Task: estimate the HSE result for V_As⁰ (next to 1 Ga and 3 In) in As₃GaIn₆P₄ [Cm] (42-atom supercell) (remark: doubtful).
Answer: total magnetic moment per cell 0.500 Bohr magnetons and largest single-site spin moment (m_max) 0.090 Bohr magnetons

Q: What does r²SCAN give for Te_Cu in BCuS₂ [I4̄2d] (1-in-8 replacement) (remark: doubtful)?
A: The total magnetic moment per cell is 1 Bohr magnetons and the largest single-site spin moment (m_max) is 0.285 Bohr magnetons.

Q: What does GGA-PBEsol give for Te_As in AsNaRb₂ [P6₃/mmc] (1-in-8 replacement) (remark: doubtful)?
A: The total magnetic moment per cell is 0.250 Bohr magnetons and the largest single-site spin moment (m_max) is 0.010 Bohr magnetons.

Q: What does r²SCAN give for N_O (site 3 of 3) in InLiMgO₃ [Imm2] (1-in-15 replacement)?
A: The total magnetic moment per cell is 0.999 Bohr magnetons and the largest single-site spin moment (m_max) is 0.563 Bohr magnetons.